First-principles data

Na1 O7 Rb3 V2 (No. 20) / r²SCAN / magnetic moment 0.00 μB per atom
Pt3TeSSe4, sheet, +1.6% uniaxial strain along a shortest lattice vector / GGA-PBE (remark: doubtful) / electron affinity 4.62 eV
ordered Mg<sub>0.5</sub>Cd<sub>0.25</sub>Zn<sub>0.25</sub>S (No. 6), biaxially strained by +0.75% in the (010) plane / HSE06@PBE / theoretical band gap 3.09 eV
Li2 O6 Sn1 W1 (No. 146) / vdW-DF-cx / theoretical band gap 2.46 eV